Computed values

Crystal  Symmetry  Functional  Result
monoclinic Cl3NbSe  P2/c, No. 13  HSE06 + spin-orbit coupling  undoped conductivity over relaxation time (best conducting, 900 K) 0.00013 ×10¹⁸ per Ω m s; undoped conductivity over relaxation time (second, 900 K) 5.1e-05 ×10¹⁸ per Ω m s; undoped conductivity over relaxation time (third, 900 K) 3e-05 ×10¹⁸ per Ω m s
monoclinic Sb2Zn  P2_1/c, No. 14  HSE06 + spin-orbit coupling  undoped conductivity over relaxation time (600 K) 0.0024 ×10¹⁸ per Ω m s; undoped conductivity over relaxation time (900 K) 0.063 ×10¹⁸ per Ω m s